crystal & symmetry & theory & reflectivity at 58.4 nm (TDDFT) [%] & reflectivity at 30.4 nm (TDDFT) [%] & TDDFT absorption depth at 58.4 nm [nm] & TDDFT absorption depth at 30.4 nm [nm] \\
\hline
orthorhombic NbRuO4 & Cmmm, No. 65 & r2SCAN & 9 & 1.74 & 7.6 & 10.6 \\
CF-type Al2CaO4 & - & r2SCAN & 19.0 & 2.87 & 5.9 & 15.2 \\
monoclinic Al4FeMn2 & C2/m, No. 12 & r2SCAN & 6.5 & 0.21 & 26.7 & 45.9 \\
rhombohedral Si2BAs & R3m, No. 160 & r2SCAN & 9.6 & 0.20 & 42.3 & 101.3 \\
MgAl2S4 & Cccm & r2SCAN & 8.7 & 0.20 & 23.0 & 460.2 \\
orthorhombic Al2EuS4 & Fddd, No. 70 & r2SCAN & 5.4 & 0.35 & 20.7 & 79.3 \\
double perovskite IrYBa2O6 & - & LDA & 17.3 & 1.7 & 4.7 & 18.3 \\
cubic TcGa2Cl6 & Fm-3m, No. 225 & r2SCAN & 8.6 & 0.19 & 11.7 & 62.7 \\
rhombohedral GaMg6Li12 & R-3, No. 148 & LDA & 0.20 & 0.00 & 315.3 & 528.3 \\
tetragonal CuLa2Sb4 & P-4m2, No. 115 & r2SCAN & 1.7 & 0.21 & 20.0 & 39.8 \\